tetragonal germanium(IV) oxide, Ru-for-Ge substitution (RuGe), charge 0, spin 1, about D2h symmetry, nucleus: O with 3 Ge at 1.88 to 1.91 Å, 3.93 Å from the atom with the most spin, mean of 8 alike; r2SCAN on HSE06 geometries; ¹⁷O quadrupole coupling constant 7.82 MHz; spin-up minus spin-down electron count in the atom's Voronoi cell 0.004 electrons
InGaZnO4 (indium gallium zinc oxide) (#10), W–F complex (W_In–F_i), Ga and Zn ordered in rows, charge +1, spin 1/2, on the In site with 6 O at a mean 2.19 Å, about Cs symmetry, nucleus: O with 1 Zn at 2.05 Å, 1 W at 2.08 Å and 2 In at 2.13 to 2.19 Å, 2.08 Å from the atom with the most spin, mean of 2 alike; r2SCAN on HSE06 geometries (remark: sensitive to the k-mesh); ¹⁷O quadrupole coupling constant -0.74 MHz; spin-up minus spin-down electron count in the atom's Voronoi cell 0.040 electrons
rutile TiO2 (P42/mnm), Cr on Ti's site, charge 0, spin 1, about C2 symmetry, nucleus: O with 2 Ti at 1.90 to 2.01 Å and 1 Cr at 1.93 Å, 1.93 Å from the atom with the most spin, mean of 2 alike; r2SCAN on HSE06 geometries; ¹⁷O quadrupole coupling constant -2.51 MHz; spin-up minus spin-down electron count in the atom's Voronoi cell 0.006 electrons
monoclinic hafnium(IV) oxide, N–Y complex (NO–YHf), charge +3, spin 1/2, on the O site with 3 Hf at a mean 2.08 Å, about C1 symmetry, nucleus: O with 4 Hf at 2.12 to 2.26 Å, 2.53 Å from the atom with the most spin; r2SCAN on HSE06 geometries; ¹⁷O quadrupole coupling constant -0.96 MHz; spin-up minus spin-down electron count in the atom's Voronoi cell 0.020 electrons
alpha-Al2O3 (R-3c), Hf on Al's site next to a vacancy of Al, charge -1, spin 1/2, about C1 symmetry, nucleus: O with 3 Al at 1.87 to 1.99 Å, with the most spin; r2SCAN on HSE06 geometries; ¹⁷O quadrupole coupling constant -11.1 MHz; spin-up minus spin-down electron count in the atom's Voronoi cell 0.706 electrons
HfZrO4 (hafnium zirconate) (#7), Mg–W complex (MgHf–WHf), polar orthorhombic phase, Hf and Zr in alternate (001) planes, charge +1, spin 1/2, about C1 symmetry, nucleus: O with 2 Zr at 2.04 to 2.12 Å and 1 Hf at 2.16 Å, 2.8 Å from the atom with the most spin; r2SCAN on HSE06 geometries; ¹⁷O quadrupole coupling constant 2.01 MHz; spin-up minus spin-down electron count in the atom's Voronoi cell 0.028 electrons
4H-carborundum (#186), O–Ti complex (OC–TiSi), 4H polytype, charge -1, spin 1/2, on the hexagonal site of C and the quasi-cubic site of Si, about Cs symmetry, nucleus: O with 2 Si at 1.68 Å and 1 Ti at 2.04 Å, part of the defect, 2.04 Å from the atom with the most spin; r2SCAN on HSE06 geometries (remark: the sign means little, as η is near 1); ¹⁷O quadrupole coupling constant 6.17 MHz
HfSiO4 (I41/amd), Y on Hf's site next to interstitial H, charge -1, spin 1/2, about C1 symmetry, nucleus: O with 1 Si at 1.65 Å and 2 Hf at 2.13 to 2.20 Å, 2.11 Å from the atom with the most spin; PBEsol on HSE06 geometries (remark: this charge is never the stable one; the sign means little, as η is near 1); ¹⁷O quadrupole coupling constant 2.52 MHz
α-quartz silicon(IV) oxide, Ga–S complex (GaSi–SO), charge 0, spin 1/2, about C1 symmetry, nucleus: O with 2 Si at 1.62 Å, 3.35 Å from the atom with the most spin; r2SCAN on HSE06 geometries; ¹⁷O quadrupole coupling constant -5.08 MHz; spin-up minus spin-down electron count in the atom's Voronoi cell 0.013 electrons
monoclinic zirconium(IV) oxide, La–N complex (LaZr–NO), charge +1, spin 1/2, on the O site with 3 Zr at a mean 2.09 Å, about C1 symmetry, nucleus: O with 3 Zr at 2.08 to 2.12 Å, 2.7 Å from the atom with the most spin; r2SCAN on HSE06 geometries; ¹⁷O quadrupole coupling constant -0.99 MHz; spin-up minus spin-down electron count in the atom's Voronoi cell 0.031 electrons
Si2N2O (disilicon dinitride oxide) (#36), Co-for-Si substitution (CoSi), charge +1, spin 3, about C1 symmetry, nucleus: O with 1 Si at 1.63 Å and 1 Co at 1.74 Å, 1.74 Å from the atom with the most spin; r2SCAN on HSE06 geometries; ¹⁷O quadrupole coupling constant 2.35 MHz; spin-up minus spin-down electron count in the atom's Voronoi cell 0.397 electrons
β-Ga2O3 (C2/m), Au on Ga's site, charge -1, spin 1/2, on the Ga site with 6 O at a mean 2.00 Å, about C1 symmetry, nucleus: O with 3 Ga at 1.85 to 2.05 Å and 1 Au at 2.25 Å, 2.25 Å from the atom with the most spin; r2SCAN on HSE06 geometries; ¹⁷O quadrupole coupling constant -2.47 MHz; spin-up minus spin-down electron count in the atom's Voronoi cell 0.097 electrons